| Formula | System | Functional | Remark | Result |
|---|---|---|---|---|
| amorphous HfO2 | reaction Hf-O + NH3 → Hf-NH2 + H-O of one molecule with one Hf-O bond, at one 3.55 Å bond picked for a low transition state, with the attacked Hf bonded to 6 O, and the leaving O to 3 Hf at angles of 85°, 95° and 126° to the bond, with the molecule beside it, before it reacts | r²SCAN+rVV10 | a learned potential made the glass; other bonds change too | net Bader charge of the hafnium atom under attack 2.63 e; Bader charge of the leaving oxygen -1.34 e; Bader charge on the N atom of the molecule -1.44 e; partial charge (Bader) on the transferred H 0.53 e |
| non-crystalline Hf₂Si₂O₅N₂ | reaction Hf-N + H2O → Hf-OH + H-N of one molecule with one Hf-N bond, at one 2.17 Å bond picked as typical, with the attacked Hf bonded to 3 N and 5 O, and the leaving N to 1 Si and 3 Hf at angles of 90°, 109° and 125° to the bond, with the molecule beside it, before it reacts | r²SCAN+rVV10 | a learned potential made the glass; other bonds change too | net Bader charge of the hafnium atom under attack 2.54 e; Bader charge of the leaving nitrogen -1.96 e; Bader charge on the O atom of the molecule -1.36 e; partial charge (Bader) on the transferred H 0.64 e |
| non-crystalline HfSiO₄ | reaction Hf-O + H2 → Hf-H + H-O of one molecule with one Hf-O bond, at the saddle point of the reaction at a single typical 2.06 Å bond, target Hf 6-fold coordinated by O, leaving O 3-fold by Hf at 111° and 115° to the bond | r²SCAN+rVV10 | a learned potential made the glass; other bonds change too; the attacked bond doesn't fully break | net Bader charge of the hafnium atom under attack 2.66 e; Bader charge of the leaving oxygen -1.34 e; partial charge (Bader) on the attacking H of the molecule -0.57 e; partial charge (Bader) on the transferred H 0.64 e |